Formula, Method, Remark, Energy of the surface-bond-breaking configuration relative to the lowest-energy intact configuration [eV]
Co5 cluster on a (101)-oriented α-cristobalite SiO₂ substrate with a surface density of 4.9 Si-H/nm², r²SCAN+rVV10, "this method missed its lab check; reactions weren't searched for, so a lower one may exist", -2.52
"a 4-atom Pt cluster on Si(111), with one CH3 on each top Si atom", r²SCAN+rVV10, "this method missed its lab check; reactions weren't searched for, so a lower one may exist", -5.66